According to HSE06, a complex of a vacancy on the N sublattice and Si-site Ti (VN–TiSi) in beta-Si₃N₄ [P6₃/m] (minimum-energy configuration at every charge state) (remark: the supercell may bias an open shell's anisotropy; not checked against measurements) has a (+1/0) charge transition level above the VBM at -1.5% hydrostatic volume change of 1.886 eV, a (+1/0) charge transition level above the VBM at +1.5% hydrostatic volume change of 1.851 eV, a CTL (+1/0) referenced to the valence band edge, -2% in-plane biaxial strain on (001) of 1.892 eV, a CTL (+1/0) referenced to the valence band edge, +2% in-plane biaxial strain on (001) of 1.872 eV, a Fermi level above EV at which the stable charge state changes between +1 and 0, for the lowest-energy defect orientation at -1% strain under uniaxial stress along [100] of 1.903 eV and a Fermi level above EV at which the stable charge state changes between +1 and 0, for the lowest-energy defect orientation at +1% strain under uniaxial stress along [100] of 1.904 eV. At the HSE06 level, a complex of a P antisite on the In site and a P antisite on the In site (PIn–PIn) in cubic InP [F-43m] (minimum-energy configuration at every charge state) shows a (0/-2) charge transition level above the VBM at -1.5% hydrostatic volume change of 1.336 eV, a (0/-2) charge transition level above the VBM at +1.5% hydrostatic volume change of 1.249 eV, a thermodynamic transition level 0/-2 above the valence band edge for -2% biaxial strain on (001), in the most stable defect orientation of 1.189 eV, a thermodynamic transition level 0/-2 above the valence band edge for +2% biaxial strain on (001), in the most stable defect orientation of 1.110 eV, a Fermi level above EV at which the stable charge state changes between 0 and -2, for the lowest-energy defect orientation at -1% strain under uniaxial stress along [110] of 1.247 eV and a Fermi level above EV at which the stable charge state changes between 0 and -2, for the lowest-energy defect orientation at +1% strain under uniaxial stress along [110] of 1.266 eV.